Computed values

Q: What does PBEsol on HSE06 geometries give for the Y-Sc pair (Y_Zr–Sc_Zr) in monoclinic ZrO2 in No. 14 (charge -1, spin 1/2, about C1 symmetry, nucleus: Zr with 7 O at 2.06 to 2.19 Å, 2.18 Å from the atom with the most spin) (remark: this charge is never the stable one; the isotropic part is numerically unsure by about 3 MHz; the isotropic part lacks core polarization)?
A: The ⁹¹Zr Fermi contact term A_iso is 7.71 MHz.